With optB88-vdW, we obtain for TiNbRh₆In₄ intermetallic (I4/mmm, tetragonal) (remark: doubtful: it includes the strain energy of another functional's geometry) a mixing energy relative to TiRh₃In₂ and NbRh₃In₂ in the P4/mmm structure of 16.25 meV/atom.